DFT results

Task: estimate the r²SCAN+rVV10 result for PaNa2I8 (space group C2/m).
Answer: Pa 6d PDOS at E_F (states/eV/Pa atom) 0.00, Pa 5f PDOS at E_F (states/eV/Pa atom) 0.17 and I 5p PDOS at E_F (states/eV/I atom) 0.041

Task: estimate the DFT (r2SCAN) result for Zn9Au4La (space group I4/mcm).
Answer: La 5d PDOS at E_F (states/eV/La atom) 1.07, La 4f PDOS at E_F (states/eV/La atom) 0.14, Au 5d PDOS at E_F (states/eV/Au atom) 0.064 and Zn 3d PDOS at E_F (states/eV/Zn atom) 0.006

Q: What does r²SCAN+rVV10 give for Sc3CF3 (space group R-3)?
A: The Sc 3d PDOS at E_F (states/eV/Sc atom) is 1.04, the C 2p PDOS at E_F (states/eV/C atom) is 0.040 and the F 2p PDOS at E_F (states/eV/F atom) is 0.041.

Task: estimate the r²SCAN+rVV10 result for In2CuSe3S (space group P1).
Answer: Cu 3d PDOS at E_F (states/eV/Cu atom) 1.31, In 5s PDOS at E_F (states/eV/In atom) 0.014, In 5p PDOS at E_F (states/eV/In atom) 0.063, Se 4p PDOS at E_F (states/eV/Se atom) 0.96 and S 3p PDOS at E_F (states/eV/S atom) 0.59